With r2SCAN, we obtain for Hf2Ir3Sn2 in R3m an enthalpy of formation of -0.7 eV atom⁻¹.
Calculations on Mg9Si5 in R32 with r2SCAN yield a band gap pressure coefficient of -11.4 meV/GPa, a calculated derivative of the band gap with respect to ln V of 0.70 eV, a calculated logarithmic volume derivative of the minimum direct bandgap of 0.37 eV and a bulk modulus of elasticity of 61.2 GPa.
With r2SCAN+U shifted to the HSE06 gap, we obtain for Li4Fe2WTeO12 in P1 a refractive index n (λ → ∞) of 2.68, a high-frequency dielectric constant of 7.16, a real part of the complex refractive index at 589 nm of 3.45, a double refraction at long wavelengths of 0.581, a birefringence (λ = 589 nm) of 1.477 and an absorption threshold for vertical transitions at α = 1 μm⁻¹ of 1.60 eV.
Calculations on SrGa2Br4 in C2/m with HSE06 yield a calculated band-gap energy of 3.1 eV.
Calculations on vanadium antimonide in Pnma with r2SCAN yield a volume per atom of 21 Å³/atom.
With r2SCAN, we obtain for La2CuGa3 in Pmm2 (remark: metallic, and in good metals electrons carry most of the heat) a bulk/shear modulus ratio of 2.37, a speed of longitudinal sound waves of 4.09 km/s, a transverse sound velocity of 2.12 km/s, a Debye-averaged speed of sound of 2.38 km/s, a Debye temperature of 247 K and an amorphous limit of the lattice thermal conductivity of 0.57 W/(m K).
Calculations on K2NaIrF6 in I4/m with r2SCAN yield a Na NQCC (absolute value) of 0.384 MHz and a highest pure quadrupole resonance frequency of sodium of 0.192 MHz.
Calculations on CaCuAl in Pbcm with r2SCAN yield a density of states at the Fermi level of 0.48 per eV per atom.
Calculations on Y6Zn23P in Fm-3m with r2SCAN yield a plasma frequency of 3.25 eV, a √⟨v_F²⟩ of 4.80 ×10⁵ m/s and a ρλ of 24.0 ×10⁻¹⁶ Ω m².
With r2SCAN, we obtain for CaNi2Ge2 in I4/mmm a principal EFG component Vzz at the Ca site of -0.75 ×10²¹ V/m², an EFG asymmetry (Ca) of 0.00, a Ca NQCC (absolute value) of 0.744 MHz, a highest pure quadrupole resonance frequency of calcium of 0.159 MHz, a principal EFG component Vzz at the Ge site of 7.95 ×10²¹ V/m² and an EFG asymmetry (Ge) of 0.00.
With r2SCAN+rVV10, we obtain for TlNBr in P21/c a number of 6s electrons per thallium atom in filled states of 1.9, a band center ε_6s − E_VBM of occupied Tl states of -3.54 eV, a number of 6p electrons per thallium atom in filled states of 0.7, a band center ε_6p − E_VBM of occupied Tl states of -1.89 eV, a number of 2p electrons per nitrogen atom in filled states of 3.0 and a band center ε_2p − E_VBM of occupied N states of -6.47 eV.
Calculations on RbTlSe in P21/m with HSE06 yield a calculated band-gap energy of 1.9 eV.
With r2SCAN, we obtain for tricopper arsenide in Pm-3m an average net Bader charge per Cu atom of 0.15 e and an average net Bader charge per As atom of -0.46 e.
With r2SCAN+rVV10, we obtain for C16H20Gd2O20S2 in P-1 a valence-band hole effective mass at an angle of 5° to a of 2.8 m0 and a hole effective mass at 3° from the c axis of 6.7 m0.
Calculations on Y3PdIn2Al3 in P-62m with r2SCAN yield a bulk modulus K of 84 GPa.
Calculations on sodium zinc arsenate in P63 with r2SCAN yield a shear modulus G of 24.3 GPa, an E of 61.3 GPa, a transverse contraction ratio of 0.26, a volumetric mass density of 3.96 g/cm^3, a bulk modulus of elasticity of 40.2 GPa and an elastic anisotropy (universal index) of 0.37.